Computed values

Crystal	Case	Functional	Remark	Arrhenius activation energy of molecular desorption at 250 °C [eV]	log10 of the rate constant for non-dissociative desorption in s⁻¹ at 150 °C	log10 of the rate constant for non-dissociative desorption in s⁻¹ at 250 °C
SiOCH model surface of methylated a-SiO₂ (2.8 Si-CH₃/nm², 1.4 OH/nm²)	tricarbonyl(1,3-cyclohexadiene)ruthenium adsorbed, 1.45 nm² supercell	transition-state theory on HSE06-D3(BJ)//r2SCAN+rVV10	not checked against measurements; one patch of a glass that a learned potential made; the slab may have a lower form	0.63	10.8	12.2